Simulation summary

| Formula | Symmetry | Case | Functional | Remark | Result |
|---|---|---|---|---|---|
| ordered Hf$_{0.25}$Zr$_{0.75}$CoNiIn | P$\bar{4}$3m, cubic | - | HSE06 | - | calculated band gap E$_g$ 0.00 eV |
| Co3 Cu2 Ni2 | R3m, rhombohedral | Ir incorporated on the Co sublattice (next to 9 Co and 3 Ni), with 16.7% iridium | PBEsol | - | electronic density of states near the Fermi level (within about 0.4 eV) 1.052 states/eV per atom; spin polarisation of the electronic states near the Fermi level -50.86 %; net spin magnetisation per cell 10.54 μB; max. atomic spin moment m$_s$ 1.711 μB |
| SrGeOSe2 | P212121 | La substituting for Sr, 1 in 8 | HSE06 | - | a 4.719 Å; lattice parameter b 8.372 Å; unit cell dimension c 12.69 Å; mean nearest-neighbor distance d$_{NN}$ of the dopant site 2.408 Å; volume change per atom -1.494 % |
| Pb3 Se4 Sn3 Te2 | Cm, monoclinic | - | PBEsol | - | average volume per atom 29.1 Å3/atom |
| Mg4 Ni1 Sc5 | P4/mmm, tetragonal | Cd incorporated on the Mg sublattice (site 1 of 2), with 25% cadmium | r2SCAN | - | electronic density of states near the Fermi level (within about 0.4 eV) 0.868 states/eV per atom |
| F6 Mn1 Ti1 | Fm$\bar{3}$m, cubic | neutral Mn-site vacancy, supercell of 32 atoms | LDA | - | net spin magnetisation per cell 13 μB; max. atomic spin moment m$_s$ 4.116 μB |
| In1 Sb1 Sn1 Te4 | R3m, rhombohedral | sheet, 2-layer | HSEsol | doubtful | E$_{vac}$ − E$_{CBM}$ 5.20 eV |
| Pd1 Pt5 Te12 | C2/m, monoclinic | - | r²SCAN+D3(BJ) | - | a 6.918 Å; lattice parameter b 11.98 Å; unit cell dimension c 11.55 Å |